Calculated properties

With HISS, we obtain for a (11-20) film of Ba4CaTe5 (about 10 Å thick ({110} on the underlying cubic axes), with Sr for the outermost Ba) an ionization energy of 5.01 eV. With rSCAN, we obtain for neutral antisite Se on the Sn sublattice (next to 5 S and 1 Se) in a sheet of Sn$_{3}$S$_{4}$Se$_{2}$ (27-atom host supercell) an ionization energy of 6.56 eV.